How well do first-principles methods describe Zn5(NO3)2(OH)8·2H2O (C2/m)?

Density: expt.: 3.02 g/cm³ (single crystal, measured directly) | calculated: r2SCAN+rVV10 3.16 g/cm³